Computed values

With PBE+D3, we obtain for rhombohedral Al₄As₂BiSb(112̄0) (R3m, no. 160) (4.3 Å thick film) a conduction band minimum below the vacuum level of 3.36 eV.
Calculations on monoclinic BiBrCdS₂(100) (C2/m, no. 12) (19.9 Å thick film) with PBEsol yield a conduction band minimum below the vacuum level of 4.14 eV.
Calculations on the (001) surface of gamma-SnF2 (P41212) (8.2 Å film) with PBE yield a conduction band minimum below the vacuum level of 1.72 eV.
Calculations on the (100) surface of Ga4AlP5 (Imm2) (7.8 Å film) with HSE06@PBE yield a conduction band minimum below the vacuum level of 3.89 eV.
Calculations on the (11-20) surface of CsRbH2 (R-3m) (8.8 Å film) with HSE06@PBE yield a conduction band minimum below the vacuum level of 0.79 eV.
Calculations on a sheet of In2Ga2TeSe3 with LDA (remark: doubtful) yield a conduction band minimum below the vacuum level of 4.36 eV.
Calculations on orthorhombic B₃N₂P(100) (Imm2, no. 44) (4.1 Å thick film) with HSE06@PBE yield a conduction band minimum below the vacuum level of 5.64 eV.
With MS2, we obtain for V_N (q = 0) in a sheet of boron nitride (BN) (32 atoms per supercell) a conduction band minimum below the vacuum level of 2.38 eV.